Cu_Ga in cubic gallium(III) antimonide (charge -2, atom: Sb with 1 Cu at 2.52 Å and 3 Ga at 2.63 Å, 2.5 Å from the defect) was studied in HSE06 ΔSCF on r²SCAN geometries (remark: such values missed their lab check, which had only other elements; one k-point can split like atoms by about 0.3 eV), where its Sb 3d BE shift vs. pristine crystal equals -0.78 eV.

A Cl atom (bonded to Si, and to Si of the surface; Cl-Si 2.22 Å, Cl-surface Si 2.25 Å; one of 2 alike) of intact adsorbed SiHCl3 on β-Si3N4 (0001) surface without adsorbates (adsorption density 0.67 nm⁻²) was studied in r²SCAN on r²SCAN+rVV10 geometries (remark: the surface is metastable, as it has a lower form; at best metastable, as a reacted form is lower), where its Bader effective charge of chlorine in the ground state equals -0.76 e, its Cl Bader charge (core-hole state, incl. hole charge) equals -0.06 e, its ΔN_Bader of the adsorbate (core-hole state minus ground state, overestimates charge transfer) equals 0.25 and its range (max − min) of Cl 2p3/2 shifts over like atoms in the initial-state approximation equals 0.26 eV.

Within r²SCAN, an O atom (bonded to 3 Ga; 2.88 Å from the defect) at an O vacancy (charge 0; the missing O was bonded to 2 Ga and 1 Zn; nearest metals Ga at 1.4 Å, Ga at 1.6 Å, Zn at 2.4 Å, Ga at 3.1 Å and Ga at 3.3 Å) in amorphous Ga-Zn oxide (Ga:Zn = 2:1) (remark: not checked against measurements; a learned potential made the glass; with the core hole its sign may differ) is found to have an initial-state O 1s core-level binding energy shift relative to the O average in the defect-free film of 0.71 eV and a defect-induced initial-state shift in the O 1s binding energy of the same atom of -0.01 eV.

Within r²SCAN+rVV10, the band of the O-H stretch of weakly hydrogen-bonded OH bonded to Al and Si (one mode per cell) at the reacting site before the step Al-O-H* + Hf(NMe2)4 → Al-O-Hf(NMe2)3* + HNMe2 (earlier: AlMe3 monomer binds at O-H and loses Me as CH4, then H2O replaces the grafted group's Me with OH, releasing CH4 (twice)) on α-cristobalite SiO2(101) surface with 4.9 single silanol groups per nm² (supercell cross-section 1.6 nm²) (remark: such values missed their lab check in r2SCAN+rVV10) is found to have a harmonic wavenumber of 3592 cm⁻¹ and an ω_harm (D in place of H) of 2615 cm⁻¹.

Within HSE06, a nearest-neighbor La_Hf–Zr_Hf pair in monoclinic hafnium(IV) oxide (space group P21/c, no. 14) (charge 0, spin 1/2, about C1 symmetry, nucleus: Zr with 7 O at 1.97 to 2.27 Å, part of the defect, 3.89 Å from the atom with the most spin) (remark: the isotropic part lacks core polarization) is found to have a ⁹¹Zr dipolar hyperfine term T (A∥ = a_iso + 2T) of -0.08 MHz.

One impact of a neutral 25 eV Kr atom on Si(100)-(2×1), with one F on each dimer atom (incident along the normal, aimed at a point 0.1 Å from the highest Si atom, on a line that passes 0.59 Å from F 1.5 Å above the top and 0.10 Å from Si at the top, slab at 0 K, depths below the host's highest atom, negative above it) was studied in r²SCAN molecular dynamics (remark: one trajectory, not a mean), where its kinetic energy (KE) of the bombarding particle after 1.3 fs equals 25.01 eV, its kinetic energy (KE) of the bombarding particle after 9.8 fs equals 24.87 eV, its kinetic energy (KE) of the bombarding particle after 18.5 fs equals 23.35 eV, its kinetic energy (KE) of the bombarding particle after 27.9 fs equals 16.30 eV, its kinetic energy (KE) of the bombarding particle after 40.4 fs equals 10.24 eV and its kinetic energy (KE) of the bombarding particle after 54.2 fs equals 8.36 eV.

Pb-doped Σ3 (112)[1-10] symmetric tilt grain boundary in bcc Mo (1 solute atom per 0.73 nm²) was studied in RPBE (remark: the same calculation in r2SCAN missed its lab check), where its segregation energy at the preferred site with respect to the substitutional position in bulk Mo (negative = exothermic) equals -0.38 eV.

Within rev-vdW-DF2, the cleavage of one Cl atom from adsorbed SiCl4 to form SiCl3* and Cl* on the Sc/Si termination of ScSi(010) (axes chosen so that c < a < b) (remark: this method missed its lab check; it probably has a faster way to split; no saddle, as the path falls straight to the products; a reactant or product has no intact minimum) is found to have an energy of the highest point on the proposed path relative to the gas-phase reactant of -0.44 eV.